## Pt2CuGa (Pmmm)
hybrid DFT (HSE06) results
density of electronic states g(E) within roughly 0.2 eV on either side of the Fermi level: 0.189 states/eV per atom
mean magnitude of the group velocity on the Fermi surface: 11.31 10⁵ m/s
Hill-averaged shear modulus GH: 65.53 GPa
Hill Young's modulus EH: 177.6 GPa
Poisson's ratio (Hill): 0.355
polycrystalline longitudinal sound velocity: 4.330 km/s

## Ag1 Au1 Zr2 (I4/mmm, no. 139)
DFT (r2SCAN) results
density of electronic states g(E) within roughly 0.2 eV on either side of the Fermi level: 1.004 states/eV per atom
mean magnitude of the group velocity on the Fermi surface: 5.099 10⁵ m/s
free-carrier plasma energy in the c direction: 5.950 eV
ρ0 × λ (∥ c): 8.922 10⁻¹⁶ Ω m²